Simulation summary

Q: What does GGA-PBE give for RbAu3S2 in No. 12?
A: The heat of formation is -0.33 eV/atom.

Q: What does PW91 give for ScGaP2 in No. 166?
A: The heat of formation is -0.63 eV/atom.

Task: estimate the GGA-PBE result for In2GaPAs2 in No. 44.
Answer: heat of formation -0.27 eV/atom

Q: What does PET-OMat-S (machine-learned potential) give for ZrV3N4 in No. 65 (remark: not the ground state)?
A: The heat of formation is -1.15 eV/atom.

Q: What does r²SCAN give for B2 WMo (started as CsCl type)?
A: The heat of formation is 0.00 eV/atom.

Q: What does DFT-LDA give for PbSnSbCl in Amm2?
A: The heat of formation is -0.36 eV/atom.

Q: What does PET-OMat-S (machine-learned potential) give for CsCu3S2 in No. 12?
A: The heat of formation is -0.46 eV/atom.

Q: What does r²SCAN give for PtNiGeSi in No. 31 (remark: doubtful: it includes the strain energy of another functional's geometry)?
A: The heat of formation is -0.46 eV/atom.